Crystal; Symmetry; Method; Remark; Result
CuAu6Zn5; Cmmm; r2SCAN; -; "elastic modulus c11 198 GPa; elastic modulus c12 85.2 GPa; elastic modulus c13 139 GPa; elastic modulus c22 195 GPa; elastic modulus c23 135 GPa; elastic modulus c33 142 GPa"
Rb3IO5; Cmcm; r2SCAN; elastically unstable; "elastic modulus c44 -1.0 GPa; elastic modulus c55 21.0 GPa; elastic modulus c66 18.7 GPa"
C4H16Br3CeO4; P-1; r2SCAN+rVV10; -; "elastic modulus c11 23.5 GPa; elastic modulus c12 8.9 GPa; elastic modulus c13 15.4 GPa; elastic modulus c22 20.8 GPa; elastic modulus c23 10.1 GPa; elastic modulus c33 25.3 GPa"
YScAu2Ge2; P3m1; r2SCAN; -; "elastic modulus c11 193 GPa; elastic modulus c12 107 GPa; elastic modulus c13 62.2 GPa; elastic modulus c33 141 GPa; elastic modulus c44 58.0 GPa; elastic modulus c14 2.3 GPa"
VMnRu4Si2; R-3m; r2SCAN; -; "elastic modulus c11 436 GPa; elastic modulus c12 177 GPa; elastic modulus c13 177 GPa; elastic modulus c33 425 GPa; elastic modulus c44 124 GPa; elastic modulus c14 -4.3 GPa"
Pd5Au; C2/m; r2SCAN; -; "elastic modulus c11 259 GPa; elastic modulus c12 147 GPa; elastic modulus c13 130 GPa; elastic modulus c22 259 GPa; elastic modulus c23 131 GPa; elastic modulus c33 272 GPa"
ScHfGa6; P4/mmm; r2SCAN; -; "elastic modulus c11 154 GPa; elastic modulus c12 65.4 GPa; elastic modulus c13 65.6 GPa; elastic modulus c33 150 GPa; elastic modulus c44 29.6 GPa; elastic modulus c66 31.3 GPa"
Y3CoNi; C2/m; r2SCAN; -; elastic modulus c46 -4.6 GPa
Hf4RhAu; P4/mmm; r2SCAN; -; "elastic modulus c11 233 GPa; elastic modulus c12 105 GPa; elastic modulus c13 120 GPa; elastic modulus c33 195 GPa; elastic modulus c44 80.5 GPa; elastic modulus c66 59.7 GPa"
Mg3TaPt4; P4/mmm; r2SCAN; -; "elastic modulus c11 285 GPa; elastic modulus c12 71.2 GPa; elastic modulus c13 122 GPa; elastic modulus c33 202 GPa; elastic modulus c44 96.0 GPa; elastic modulus c66 59.4 GPa"
Zr3C2N; C2/c; r2SCAN; -; "elastic modulus c11 482 GPa; elastic modulus c12 119 GPa; elastic modulus c13 123 GPa; elastic modulus c22 488 GPa; elastic modulus c23 124 GPa; elastic modulus c33 481 GPa"
Ta2Fe3Pt4; C2/m; r2SCAN; -; elastic modulus c46 8.4 GPa
Ti2TeS6; C2/m; r2SCAN+rVV10; -; elastic modulus c46 25.2 GPa
Mn2FeIr; I-4m2; r2SCAN; -; "elastic modulus c11 219 GPa; elastic modulus c12 107 GPa; elastic modulus c13 137 GPa; elastic modulus c33 221 GPa; elastic modulus c44 124 GPa; elastic modulus c66 126 GPa"
(ClO2)BF4; Cc; r2SCAN+rVV10; -; elastic modulus c46 -0.1 GPa
Sr3VN3; Cmcm; r2SCAN; -; "elastic modulus c11 126 GPa; elastic modulus c12 49.5 GPa; elastic modulus c13 46.4 GPa; elastic modulus c22 137 GPa; elastic modulus c23 46.0 GPa; elastic modulus c33 146 GPa"
LiMoO2(PO4); P2_1/c; r2SCAN; -; "elastic modulus c44 42.2 GPa; elastic modulus c55 31.3 GPa; elastic modulus c66 26.4 GPa; elastic modulus c15 11.8 GPa; elastic modulus c25 0.9 GPa; elastic modulus c35 8.0 GPa"
La2FeInO6; P2_1/c; r2SCAN+U; -; "elastic modulus c11 270 GPa; elastic modulus c12 131 GPa; elastic modulus c13 125 GPa; elastic modulus c22 237 GPa; elastic modulus c23 118 GPa; elastic modulus c33 253 GPa"
Y2Ni3IrGe4; P-4m2; r2SCAN; -; "elastic modulus c11 217 GPa; elastic modulus c12 64.6 GPa; elastic modulus c13 120 GPa; elastic modulus c33 218 GPa; elastic modulus c44 76.1 GPa; elastic modulus c66 46.5 GPa"
Ba4LaZr3O12; Im-3m; r2SCAN; -; "elastic modulus c11 256 GPa; elastic modulus c12 66.2 GPa; elastic modulus c44 62.4 GPa"
NbW7; P4/mmm; r2SCAN; -; "elastic modulus c11 488 GPa; elastic modulus c12 223 GPa; elastic modulus c13 191 GPa; elastic modulus c33 520 GPa; elastic modulus c44 133 GPa; elastic modulus c66 168 GPa"
BaAgScSe2S; Cmcm; r2SCAN; -; "elastic modulus c44 27.1 GPa; elastic modulus c55 29.2 GPa; elastic modulus c66 34.0 GPa"
Zr2Ni2AlBi; I-42d; r2SCAN; -; "elastic modulus c11 241 GPa; elastic modulus c12 67.9 GPa; elastic modulus c13 65.1 GPa; elastic modulus c33 235 GPa; elastic modulus c44 67.9 GPa; elastic modulus c66 68.0 GPa"
ZrTaGe2Sb2; P4mm; r2SCAN; -; "elastic modulus c11 207 GPa; elastic modulus c12 75.9 GPa; elastic modulus c13 66.3 GPa; elastic modulus c33 250 GPa; elastic modulus c44 77.4 GPa; elastic modulus c66 111 GPa"
RbCu2TaTe4; Ama2; r2SCAN+rVV10; -; "elastic modulus c44 14.4 GPa; elastic modulus c55 13.8 GPa; elastic modulus c66 1.8 GPa"
CdCl2-type CoCl2; -; r2SCAN+U+rVV10; -; "elastic modulus c11 84.7 GPa; elastic modulus c12 28.1 GPa; elastic modulus c13 10.1 GPa; elastic modulus c33 28.9 GPa; elastic modulus c44 6.7 GPa; elastic modulus c14 -1.9 GPa"
SnSb2Te4; R-3m; r2SCAN+rVV10; -; "elastic modulus c11 78.5 GPa; elastic modulus c12 18.4 GPa; elastic modulus c13 20.6 GPa; elastic modulus c33 37.3 GPa; elastic modulus c44 27.4 GPa; elastic modulus c14 13.7 GPa"
Ti8GeSi7; P-1; r2SCAN; -; "elastic modulus c45 -26.5 GPa; elastic modulus c46 0.0 GPa; elastic modulus c56 0.1 GPa"
HfNi12Zn2Ga; P4/mmm; r2SCAN; -; "elastic modulus c11 269 GPa; elastic modulus c12 154 GPa; elastic modulus c13 167 GPa; elastic modulus c33 256 GPa; elastic modulus c44 130 GPa; elastic modulus c66 119 GPa"
Y3Fe2Si4; C2/m; r2SCAN; -; elastic modulus c46 0.7 GPa
V5Se2S6; C2/m; r2SCAN; -; "elastic modulus c44 58.5 GPa; elastic modulus c55 48.5 GPa; elastic modulus c66 38.2 GPa; elastic modulus c15 -6.6 GPa; elastic modulus c25 5.9 GPa; elastic modulus c35 -5.9 GPa"
Ba6Re2ON6; R-3; r2SCAN; -; elastic modulus c15 0.1 GPa